Computed values

Q: What does PBEsol+DMFT at 600 K with a fixed double counting, paramagnetic give for GaTiMn2 (P4/mmm, #123)?
A: The charge gap of the paramagnetic DMFT solution is 0.0 eV, the m*/m_band (DMFT) is 3.66, the Sommerfeld coefficient γ per formula unit from DMFT is 82.2 mJ/(mol K²), the largest DMFT instantaneous local moment m_inst along the spin quantisation axis is 2.54 μ_B and the largest long-time local moment (z component, paramagnetic DMFT) is 1.73 μ_B.

Task: estimate the r2SCAN+DMFT at 600 K with a fixed double counting, paramagnetic result for Cr2Ta2C3 (R-3m, #166) (double counting: fixed, bands: r2scan, kelvin: 600).
Answer: charge gap of the paramagnetic DMFT solution 0.0 eV, largest long-time local moment (z component, paramagnetic DMFT) 0.60 μ_B and largest DMFT instantaneous local moment m_inst along the spin quantisation axis 2.11 μ_B

Q: What does r2SCAN+DMFT at 600 K with U = 11 eV, paramagnetic give for cubic NiO (u: 11.0, double counting: following, bands: r2scan, kelvin: 600)?
A: The charge gap of the paramagnetic DMFT solution is 5.3 eV, the largest long-time local moment (z component, paramagnetic DMFT) is 1.90 μ_B and the largest DMFT instantaneous local moment m_inst along the spin quantisation axis is 1.93 μ_B.
As measured, NiO (Fm-3m) has a band gap of 3.6 eV.

Task: estimate the r2SCAN+DMFT at 600 K with a fixed double counting, paramagnetic result for Fe6TiGe6 (P6/mmm, #191).
Answer: charge gap of the paramagnetic DMFT solution 0.0 eV, largest DMFT instantaneous local moment m_inst along the spin quantisation axis 2.00 μ_B and largest long-time local moment (z component, paramagnetic DMFT) 1.12 μ_B

Task: estimate the r2SCAN+DMFT at 600 K with a fixed double counting, paramagnetic result for CrF3 (R-3c, #167) (double counting: fixed, bands: r2scan, kelvin: 600).
Answer: charge gap of the paramagnetic DMFT solution 3.61 eV, largest long-time local moment (z component, paramagnetic DMFT) 2.93 μ_B and largest DMFT instantaneous local moment m_inst along the spin quantisation axis 3.01 μ_B

Task: estimate the PBEsol+DMFT at 600 K with U = 4.7 eV, paramagnetic result for IrMg3O6 (R3, #146) (u: 4.7, double counting: following, bands: pbesol, kelvin: 600).
Answer: charge gap of the paramagnetic DMFT solution 0.5 eV, largest long-time local moment (z component, paramagnetic DMFT) 1.97 μ_B and largest DMFT instantaneous local moment m_inst along the spin quantisation axis 2.362 μ_B

Q: What does PBEsol+DMFT at 600 K with a fixed double counting, paramagnetic give for FeTcTi2 (Fm-3m, #225)?
A: The charge gap of the paramagnetic DMFT solution is 0.0 eV, the m*/m_band (DMFT) is 1.28, the Sommerfeld coefficient γ per formula unit from DMFT is 13.9 mJ/(mol K²), the largest DMFT instantaneous local moment m_inst along the spin quantisation axis is 1.76 μ_B and the long-lived local magnetic moment (DMFT) is 0.28 μ_B.

Task: estimate the r2SCAN+DMFT at 600 K with a fixed double counting, paramagnetic result for Ga2NiHf6 (P-62m, #189).
Answer: charge gap of the paramagnetic DMFT solution 0.0 eV and m*/m_band (DMFT) 1.01

Q: What does PBEsol+DMFT at 600 K with a fixed double counting, paramagnetic give for Au3Pd20Ge6 (Fm-3m, #225) (double counting: fixed, bands: pbesol, kelvin: 600)?
A: The charge gap of the paramagnetic DMFT solution is 0.0 eV, the m*/m_band (DMFT) is 1.03, the Sommerfeld coefficient γ per formula unit from DMFT is 22.5 mJ/(mol K²), the long-lived local magnetic moment (DMFT) is 0.00 μ_B and the DMFT instantaneous local magnetic moment is 0.715 μ_B.

Q: What does PBEsol+DMFT at 600 K with a fixed double counting, paramagnetic give for Fe3MnMg2 (R-3m, #166) (double counting: fixed, bands: pbesol, kelvin: 600)?
A: The charge gap of the paramagnetic DMFT solution is 0.0 eV, the largest long-time local moment (z component, paramagnetic DMFT) is 2.96 μ_B and the largest DMFT instantaneous local moment m_inst along the spin quantisation axis is 3.27 μ_B.

Task: estimate the r2SCAN+DMFT at 600 K with a fixed double counting, paramagnetic result for Tb3Ni6Sn5 (Immm) (remark: 4f levels left out; 4f moments left out).
Answer: charge gap of the paramagnetic DMFT solution 0.0 eV, m*/m_band (DMFT) 1.22, DMFT instantaneous local magnetic moment 0.978 μ_B and long-lived local magnetic moment (DMFT) 0.11 μ_B

Task: estimate the r2SCAN+DMFT at 600 K with a fixed double counting, paramagnetic result for V5Te8 (C2/m, #12).
Answer: charge gap of the paramagnetic DMFT solution 0.0 eV, DMFT instantaneous local magnetic moment 2.677 μ_B and long-lived local magnetic moment (DMFT) 2.31 μ_B